HSE06-D3(BJ)//r2SCAN+rVV10 run on MnCl2(10-14) surface, reaction Mn* + Cl* + CH3OH(g) → Mn(OCH3)* + HCl(g) at a top Mn atom (originally bonded to 5 Cl), lateral cell area of 1.58 nm² (remark: not checked against measurements) finished: reaction energy for uptake of the ligand = 0.58 eV
PBEsol on HSE06 geometries run on monoclinic ZrO2 (P21/c), La on Zr's site next to N on O's site, charge +1, spin 1/2, on the O site with 3 Zr at a mean 2.09 Å, about C1 symmetry, nucleus: Zr with 7 O at 2.04 to 2.31 Å, 3.15 Å from the atom with the most spin finished: CQ(⁹¹Zr) = -36.6 MHz, net spin within the atom's Voronoi cell = 0.014 electrons
DFT-r2SCAN run on a-In-Ga-O (cation ratio In:Ga = 1:5), Ga atom (bonded to 5 O at 1.90 to 2.02 Å), no defects, quench #5 (remark: such values missed their lab check; a learned potential made the glass) finished: NQCC C_Q for Ga-71 = 14.4 MHz, EFG asymmetry parameter η = 0.20
optB88-vdW on rev-vdW-DF2 geometries run on adsorbate-free Rh(111) surface, ordered monolayer of the thiol C7H8S (R-SH → RS* + ½ H2, R = benzyl), 1-molecule cell, 3.22 molecules/nm² (remark: not checked against measurements; noisy by about 0.05 eV) finished: work function Φ of the uncoated substrate = 5.47 eV
DFT-PBEsol run on wurtzite GaN with Ca on 16.7% of the cation sites and Ti on 16.7% of the cation sites, (0001) film at +2% biaxial strain, one quasi-random Ga32Ca8Ti8N48 cell, uniform polarization reversal through the layered hexagonal structure (remark: the same calculation in r2SCAN+rVV10 missed its lab check; real films switch at far lower fields) finished: Ec (intrinsic, max. path slope, forward) = 21.4 MV/cm, intrinsic coercive field from max. dE/dP along the path, backward switching = 21.0 MV/cm
ωB97M-V/SMD//B3LYP-D4 run on intermediate species in Si–O bond rupture through attack of HF2⁻ on Si(OH)2F-OSi(OH)3 (a molecular model of SiO2) in aqueous medium, 6 further explicit waters, etchant at 1 mol/L, associative path; at this point: adduct finished: Wiberg bond index (WBI) for the Si-O bond to the departing group = 0.67, IAO charge on the central Si atom = 1.94 e, IAO charge on the leaving O = -1.03 e
binary-encounter-Bethe (BEB) theory on G0W0 levels//ωB97X-D3(BJ) run on gaseous Ta(NtBu)Br, name: bromo(tert-butylimido)tantalum (remark: not checked against measurements; a ground state's spin is unsure; spin-contaminated) finished: kiz (Maxwellian, Te = 2 eV) = 1.4e-15 m³/s, kiz (Maxwellian, Te = 3 eV) = 8.2e-15 m³/s, kiz (Maxwellian, Te = 5 eV) = 4.3e-14 m³/s, kiz (Maxwellian, Te = 10 eV) = 1.9e-13 m³/s
DFT-HSE06 run on ZnTe, germanium substituting for zinc, most stable geometry for each charge state (remark: not checked against measurements) finished: (+1/0) charge transition level above the VBM at -1.5% hydrostatic volume change = 0.835 eV, (+1/0) charge transition level above the VBM at +1.5% hydrostatic volume change = 0.806 eV, (+1/0) charge transition level above the VBM at -2% biaxial strain in the (001) plane = 0.772 eV, (+1/0) charge transition level above the VBM at +2% biaxial strain in the (001) plane = 0.700 eV, ε(+1/0) − E_VBM under [110] uniaxial stress at -1% strain = 0.774 eV, ε(+1/0) − E_VBM under [110] uniaxial stress at +1% strain = 0.788 eV